formula & theory & remark & specific Sharvin conductance, (001) plane [×10¹⁵ S/m²] & specific Sharvin conductance, (110) plane [×10¹⁵ S/m²] & specific Sharvin conductance, (111) plane [×10¹⁵ S/m²] & ballistic conductance per area, mean over all planes [×10¹⁵ S/m²] \\
\hline
bcc Ca & TASK & not checked against measurements; the lattice has imaginary phonons at 295 K in one or more functionals & 0.648 & 0.629 & 0.615 & 0.633 \\